{"formula": "the reaction Ru(C2H5)F4* → RuF4* + C2H5* on Ru(0001)", "xc": "harmonic transition-state theory on RPBE//rev-vdW-DF2", "remark": "the saddle has no imaginary mode on a rigid slab; further bonds break past the saddle", "log10 of the forward rate constant in s⁻¹ at 200 °C": 7.1, "log10 of the forward rate constant in s⁻¹ at 300 °C": 8.1, "log10 of the forward rate constant in s⁻¹ at 400 °C": 8.8, "log10 of the reverse rate coefficient in s⁻¹ per surface site at 300 °C, for unit coverages of the reacting species": 7.5}
{"formula": "2H-WSe2 (space group P63/mmc) with V replacing 3.12% of the W atoms (5.0×10²⁰ cm⁻³)", "case": "periodically doped bulk layered solid, neutral dopants, cell held at the pristine r2SCAN+rVV10 size and shape, no spin-orbit interaction", "xc": "r2SCAN on r2SCAN+rVV10 geometries", "remark": "not checked against measurements; the sampled k-points may miss some valleys", "E_VBM − E_F [eV]": 0.217, "depth of E_F below the CB edge [eV]": 1.313}